Calculated properties

Q: What does MVS give for La6PS5 in C2/m?
A: The N(E) within ~0.4 eV of E_F is 0.469 states/eV per atom.

Q: What does hybrid DFT (HSE06) give for Sn replacing Ga (SnGa) (site 3 of 3) in orthorhombic GaAlSb2 in No. 25 (site fraction 1/6)?
A: The theoretical width of the largest electronic gap close to E_F is 0.880 eV and the theoretical HOMO-LUMO energy gap ΔE_HL is 0.000 eV.